{"formula": "2H-WSe2", "sg": "P63/mmc", "case": "Ta on W's site, 2H polytype, at the measured lattice, charge -1, atom: W with 6 Se at 2.52 to 2.53 Å, 3.3 Å from the defect", "xc": "r2SCAN ΔSCF", "remark": "such values missed their lab check, which had only other elements", "W 4f binding energy shift with respect to the pristine bulk [eV]": -0.45, "initial-state component of the tungsten 4f XPS chemical shift, referenced to the defect-free host [eV]": -0.45, "screening contribution to the W 4f binding-energy shift with respect to the pristine crystal [eV]": 0.00}
{"formula": "the reaction Rh(CO)4* → Rh(CO)3* + CO* on Rh(111) precovered with 4.0 CO per nm²", "case": "1.01 nm² cell", "xc": "harmonic transition-state theory on r2SCAN+rVV10//rev-vdW-DF2", "remark": "the same calculation in rev-vdW-DF2 missed its lab check on clean surfaces' barriers; a ligand is bound by another atom than usual; the slab's lower magnetic state isn't used", "log10(k1/s⁻¹), forward step, T = 200 °C": 11.1, "log10(k1/s⁻¹), forward step, T = 300 °C": 11.5, "log10(k1/s⁻¹), forward step, T = 400 °C": 11.8}
{"formula": "BH(a) → B(a) + H(a) dissociation step on the Ru(10-11) facet", "xc": "RPBE//rev-vdW-DF2", "remark": "not checked against measurements", "energy of reaction with all species adsorbed separately [eV]": -0.37}
{"formula": "tetragonal perovskite PbTiO3", "case": "Mg_i center, atoms exchanged with reservoirs of the pure elements", "xc": "rev-vdW-DF2 with HSE06 band edges", "remark": "a lower state may be missing; not checked against measurements", "formation energy with the Fermi level at midgap [eV]": -1.08, "stable charge state q at midgap EF [e]": 2}
{"formula": "MgCl2(10-14) surface", "case": "reaction Mg(CO)* + CO(g) → Mg(CO)2* at a top Mg atom (originally bonded to 5 Cl), lateral cell area of 1.56 nm²", "xc": "HSE06-D3(BJ)//r2SCAN+rVV10", "remark": "not checked against measurements; a state may be metastable", "reaction energy of the ligand's uptake [eV]": 0.41}
{"formula": "a free-standing (01-12) film of 10 cation layers cut from α (corundum, R-3c) Al2O3", "case": "indexed on a 4.8 × 4.8 × 13.0 Å cell, bare", "xc": "r2SCAN+rVV10", "remark": "not checked against measurements", "surface stress component parallel to the 4.75 Å lattice vector (positive = tensile) [N/m]": -0.09, "surface stress perpendicular to the 4.75 Å cell edge (tensile positive) [N/m]": 1.50, "magnitude of the shear component of the surface stress along the 4.75 Å axis [N/m]": 0.00}
{"formula": "bixbyite Y2O3", "case": "O_i center, global-minimum configuration found for each charge state", "xc": "r2SCAN", "remark": "the supercell may bias an open shell's anisotropy; not checked against measurements", "lowest (most negative or least positive) strain derivative of the formation energy among defect orientations, (001) biaxial tension, charge state +1, Fermi level at the valence band maximum [meV/%]": -98, "maximum dE_f/dε over defect orientations for biaxial tensile strain in the (001) plane, q = +1, EF at the VBM [meV/%]": -42, "rate of change of the formation energy with uniaxial-stress tensile strain along [110], q = +1, Fermi energy at the valence band edge, lowest value over orientations [meV/%]": -75, "formation energy change per unit tensile strain under [110] uniaxial stress, highest value over orientations, q = +1, EF at the valence band maximum [meV/%]": -2}
{"formula": "C2H2 adsorbed on the Al-terminated Al3Ta(110) surface", "xc": "r2SCAN+rVV10//rev-vdW-DF2", "remark": "the same calculation in rev-vdW-DF2 missed its lab check", "E_ads (negative if bound) [eV]": -1.87, "formation energy with CH4(g) and H2(g) as reference states [eV]": 3.04}